Calculated properties

sapphire (Al2O3), nitrogen interstitial, spin magnetic moments of 2 and 1 μB in charge states +1 and 0, respectively / DD-r2SCAN (remark: the same atoms are lower as another defect) / offset ΔQ of the potential energy curve minima for charge states +1 and 0 4.96 amu^½ Å / max. atomic displacement, +1/0 0.79 Å
monoclinic HfO2 [P21/c, no. 14], pair made of an aluminum substitutional on hafnium and an aluminum substitutional on hafnium, total magnetic moment 1 μB for q = -1 and 0 μB for q = -2, metastable configuration at q = -2 / HSE06 (remark: one charge is never the lowest (negative U)) / offset ΔQ of the potential energy curve minima for charge states -1 and -2 4.34 amu^½ Å / max. atomic displacement, -1/-2 0.60 Å
GaN, pair made of an iron substitutional on gallium and a zinc substitutional on gallium, total magnetic moment 4 μB for q = 0 and 5 μB for q = -1, metastable configuration at q = 0 / HISS / offset ΔQ of the potential energy curve minima for charge states 0 and -1 2.02 amu^½ Å / max. atomic displacement, 0/-1 0.20 Å
zircon-type HfSiO4, zinc substitutional on hafnium, spin magnetic moments of 1 and 0 μB in charge states -1 and -2, respectively / DD-r2SCAN (remark: one charge is never the lowest (negative U)) / offset ΔQ of the potential energy curve minima for charge states -1 and -2 3.09 amu^½ Å / max. atomic displacement, -1/-2 0.20 Å
interstitial O near the interface of Al2O3 on Si(001), 1.9 Å into the Si from interface 2, the lower (001) face of Si against Al2O3, bonded to 2 Si at charge 0, bonded to 2 Si at charge -2 / HSE06 (remark: one site in one model; one charge is only metastable; its rebonding leaves an atom further out short of a bond; its depth differs with its charge; this method missed its lab check; includes rebonding) / total mass-weighted displacement, 0/-1 16.7 amu^½ Å
quartz (SiO2) [P3221, no. 154], pair made of a sulfur substitutional on oxygen and a lithium interstitial, spin magnetic moments of 0 and 1 μB in charge states +1 and 0, respectively / DD-r2SCAN (remark: one charge is never the lowest (negative U); the pair isn't bound at some charges) / offset ΔQ of the potential energy curve minima for charge states +1 and 0 7.64 amu^½ Å / max. atomic displacement, +1/0 1.01 Å
diamond cubic Si [Fd-3m], Ge on Si's site next to N on Si's site, net spin 0 μB at charge +1 and 1 μB at charge 0 / HSE06 / offset ΔQ of the potential energy curve minima for charge states +1 and 0 4.10 amu^½ Å / max. atomic displacement, +1/0 0.47 Å
ZnO, bismuth substitutional on zinc, spin magnetic moments of 0 and 1 μB in charge states +3 and +2, respectively / DD-r2SCAN / offset ΔQ of the potential energy curve minima for charge states +3 and +2 6.43 amu^½ Å / max. atomic displacement, +3/+2 0.68 Å
monoclinic ZrO2 [P21/c], As on O's site, on the O site with 3 Zr neighbours at a mean 2.09 Å, net spin 0 μB at charge +3 and 1 μB at charge +2, in a metastable form at charge +3 / HSE06 (remark: it has rearranged away from the named sites; one charge is never the lowest (negative U)) / offset ΔQ of the potential energy curve minima for charge states +3 and +2 4.89 amu^½ Å / max. atomic displacement, +3/+2 0.54 Å
4H-SiC [P63mc, no. 186], zinc substitutional on silicon, h Si site, moment 2 μB for q = 0 and 1 μB for q = -1, metastable structure for q = 0 and -1 / DD-r2SCAN (remark: the spin is unsure) / offset ΔQ of the potential energy curve minima for charge states 0 and -1 0.97 amu^½ Å / max. atomic displacement, 0/-1 0.09 Å
beta-Ga2O3 [C2/m, no. 12], vanadium substitutional on gallium, Ga site in a shell of 4 O, mean radius 1.84 Å, charge states +2 and +1 with net moments of 0 μB and 1 μB respectively, the +1 state being metastable / HSE06 / offset ΔQ of the potential energy curve minima for charge states +2 and +1 2.03 amu^½ Å / max. atomic displacement, +2/+1 0.16 Å
substitutional carbon defect (C_Si) near the SiO2-on-SiC interface (4H polytype, (1-100) plane), 0.3 Å from interface 2 inside the 4H-SiC, coordinated by 3 C and 1 O / HSE06 (remark: one site in one model; includes a wider rearrangement of the stack; this method missed its lab check; includes rebonding) / total mass-weighted displacement, +2/0 16.6 amu^½ Å
C [Fd-3m, no. 227], silver substitutional, spin magnetic moments of 2 and 3 μB in charge states +1 and 0, respectively / HISS (remark: the spin is unsure) / offset ΔQ of the potential energy curve minima for charge states +1 and 0 1.09 amu^½ Å / max. atomic displacement, +1/0 0.09 Å
MgO, palladium substitutional on magnesium, spin magnetic moments of 1 and 2 μB in charge states +1 and 0, respectively / DD-r2SCAN / offset ΔQ of the potential energy curve minima for charge states +1 and 0 1.48 amu^½ Å / max. atomic displacement, +1/0 0.16 Å
tetragonal SrTiO3 [I4/mcm], Cu on Ti's site, net spin 2 μB at charge -1 and 1 μB at charge -2 / r2SCAN (remark: depends on the cell's size; may include a distortion of the host itself) / offset ΔQ of the potential energy curve minima for charge states -1 and -2 3.51 amu^½ Å / max. atomic displacement, -1/-2 0.18 Å
HfZrO4 [Pc], vacancy of O next to a vacancy of O, on the O site with 2 Hf + 1 Zr neighbours at a mean 2.11 Å and the O site with 2 Hf + 2 Zr neighbours at a mean 2.19 Å, net spin 0 μB at charge -2 and 1 μB at charge -3 / DD-r2SCAN (remark: one charge is never the lowest (negative U)) / offset ΔQ of the potential energy curve minima for charge states -2 and -3 2.46 amu^½ Å / max. atomic displacement, -2/-3 0.14 Å
interstitial O near the a-Al2O3/a-In3GaZn2O8 interface, 6.2 Å into amorphous In3GaZn2O8 from interface 2, bonded to 1 In + 2 O at charge +2 and to 2 In + 1 Zn at charge -2 / HSE06 (remark: one site in one model; the glass itself may hold the carrier; the defect moves or rebonds away from this site; not converged with the cell's size; its depth differs with its charge; this method missed its lab check; includes rebonding) / total mass-weighted displacement, 0/-2 14.5 amu^½ Å
rhombohedral AlLaO3, vacant aluminum site, spin magnetic moments of 3 and 2 μB in charge states +2 and +1, respectively / HISS (remark: the same atoms are lower as another defect; the spin is unsure) / offset ΔQ of the potential energy curve minima for charge states +2 and +1 3.91 amu^½ Å / max. atomic displacement, +2/+1 0.27 Å
cubic CeO2, scandium substitutional on cerium, spin magnetic moments of 3 and 2 μB in charge states +2 and +1, respectively / DD-r2SCAN (remark: the same atoms are lower as another defect) / offset ΔQ of the potential energy curve minima for charge states +2 and +1 2.92 amu^½ Å / max. atomic displacement, +2/+1 0.32 Å
AlN, tungsten substitutional on aluminum, spin magnetic moments of 3 and 4 μB in charge states 0 and -1, respectively / HSE06 (remark: the spin is unsure) / offset ΔQ of the potential energy curve minima for charge states 0 and -1 2.78 amu^½ Å / max. atomic displacement, 0/-1 0.18 Å
ZnGaInO4 [P2/m, no. 10], pair made of an aluminum substitutional on gallium and a vacant zinc site, ordered-cation model, N↑ − N↓ equivalent to 1 μB at q = -1 and 0 μB at q = -2 / HSE06 (remark: one charge is never the lowest (negative U)) / offset ΔQ of the potential energy curve minima for charge states -1 and -2 3.80 amu^½ Å / max. atomic displacement, -1/-2 0.26 Å
interstitial O near the interfaces of Hf0.5Zr0.5O2 on an interfacial SiO2 layer on Si(001), 0.7 Å into the amorphous SiO2 from interface 2, the first interface of SiO2 with Hf0.5Zr0.5O2, bonded to 1 Hf + 2 Zr at charge 0, bonded to 1 Hf + 2 Si at charge -2 / HSE06 (remark: one site in one model; a metastable level; the defect moves or rebonds away from this site; its depth differs with its charge; this method missed its lab check; includes rebonding) / total mass-weighted displacement, 0/-1 17.8 amu^½ Å
substitutional indium (In_Hf) near the interface in an amorphous HfO2-on-InGa3Zn2O8 stack, both layers amorphous, 6-coordinated site (all O) in amorphous HfO2, 1.8 Å away from interface 1 / HSE06 (remark: one site in one model; a metastable level; involves a charge at which the stack's own anions bond to each other; this method missed its lab check; includes rebonding) / total mass-weighted displacement, +1/0 19.5 amu^½ Å
rutile TiO2, iron substitutional on titanium, spin magnetic moments of 3 and 4 μB in charge states +1 and 0, respectively / HISS (remark: one charge is never the lowest (negative U); the spin is unsure; depends on the cell's size) / offset ΔQ of the potential energy curve minima for charge states +1 and 0 2.41 amu^½ Å / max. atomic displacement, +1/0 0.21 Å